Within r²SCAN, Al2Co3 (R-3m) is found to have a N(E) within ~0.2 eV of EF of 0.583 states/eV per atom, a spin polarization around the Fermi energy of -35.30 % and a largest single-site spin moment (m_max) of 1.289 Bohr magnetons.